Calculated properties

SnSi4C5 (R3m), -0.8% uniaxial strain along [0001] by PBE -> lattice constant a 3.195 Å, lattice constant c 39.12 Å, density 4.192 g/cm³, mean distance to the nearest neighbour 1.903 Å, shortest distance from Si to its first shell of neighbours 1.849 Å, longest distance from Si to its first shell of neighbours 1.943 Å